Task: estimate the AM05 result for Ti4GaC2Se (P-6m2, hexagonal).
Answer: V/N 13 Å^3/atom